DFT results

compound  symmetry  theory  result
ScCo₄Zn₈  I4/mmm  r2SCAN  product of resistivity and electron mean free path along the least favourable axis 24.6 ×10⁻¹⁶ Ω m²; spin polarization P of the electric current 45 %
La₂GeBi  Cmcm  r2SCAN+rVV10  product of resistivity and electron mean free path along the least favourable axis 63.3 ×10⁻¹⁶ Ω m²